DFT results

formula & system & theory & remark & result \\
\hline
paired La_Hf and V_O at the 180° DW on (010) in o-Hf₀.₅Zr₀.₅O₂ (Pca2_1) & tetragonal pattern preserved, polar layers aligned, layered cation ordering along c, charge state +1, defect at (0, 0, 0) and (-0.25, -0.25, -0.25) in the nonpolar parent cell, 3-fold coordinated O site, one defect per 53 Å² of wall area & r2SCAN+rVV10 & the defect changes its form as the wall passes & shortest bond of La (in its preferred domain) 2.21 Å; Bader charge of La (in its preferred domain) 2.11 e \\
paired La_Hf and V_O at the 180° DW on (110) in o-HfO₂ (Pca2_1) & with the tetragonal pattern reversed and the polar layers in register, charge +1, defect at (0, 0, 0) and (0.25, -0.25, 0.25) of the non-polar parent's cell, 3-fold O site, one defect per 73 Å² of wall & r2SCAN+rVV10 & - & shortest bond of La (at its best place at the wall) 2.19 Å; Bader charge of La (at its best place at the wall) 2.12 e; shortest bond of La (in its preferred domain) 2.18 Å; Bader charge of La (in its preferred domain) 2.11 e \\